According to LDA on r2SCAN+rVV10 geometries, a zero-bias junction of FE Hf0.5Zr0.5O2(001) (Pca2_1) with Ti-terminated TiN(111) on both sides (8 cation planes thick, ordered alloy, rock-salt TiN strained to fit the film, abrupt single-domain model, polarization counted from cubic fluorite, with Y in place of all the outermost cations and 1/2 O removed for each outermost cation at its top interface, polarized toward the top interface) (remark: not checked against measurements; the reference film became distorted at an interface) has a Δ(E_CBM − EF) at the top interface relative to the stoichiometric termination of 0.11 eV.

At the r2SCAN+rVV10 level, ferroelectric orthorhombic (Pca2_1) Hf0.5Zr0.5O2(001) sandwiched between short-circuited Si-terminated CoSi2(001) electrodes (8 cation planes thick, ordered alloy, fluorite-type CoSi2 strained to fit the film, abrupt single-domain model, polarization counted from cubic fluorite, with 1/2 O added and 1/2 H added for each outermost cation at its top interface, polarized toward the top interface) (remark: not checked against measurements; the electrode is strained by up to 5.1%; an electrode reconstructed; electrons in the film probably pin an interface's barrier) shows a Δ(E_CBM − EF) at the top interface relative to the stoichiometric termination of -1.13 eV.

At the LDA on r2SCAN+rVV10 geometries level, a shorted capacitor of tetragonal (P4mm) BaTiO3 (001) between Pt(001) electrodes (17 cation planes thick, ending in TiO2, fcc Pt strained to fit the film, abrupt single-domain model, with Al in place of all the outermost cations at its top interface, polarized toward the top interface, reached by spontaneous reversal from the opposite polarity) (remark: not checked against measurements; carriers spilled into the film in r2SCAN+rVV10, so barriers and fields reflect a pinned band edge, not the interface; carriers spilled into the film in r2SCAN+rVV10, so barriers and fields reflect a pinned band edge, not the interface in the reference capacitor) shows a shift of the top interface's electron barrier from the stoichiometric interface's (with the stoichiometric capacitor polarized the opposite way) of -0.42 eV.

At the RPBE on r2SCAN+rVV10 geometries level, a zero-bias junction of FE Hf0.5Zr0.5O2(001) (Pca2_1) with O-terminated RuO2(100) on both sides (8 cation planes thick, ordered alloy, rutile RuO2 strained to fit the film, abrupt single-domain model, polarization counted from cubic fluorite, with 1/2 H added for each outermost cation at its top interface, polarized toward the top interface) (remark: not checked against measurements; an electrode reconstructed; sensitive to spin; sensitive to spin in the reference capacitor; the reference film became distorted at an interface) shows a Δ(E_CBM − EF) at the top interface relative to the stoichiometric termination of 0.10 eV.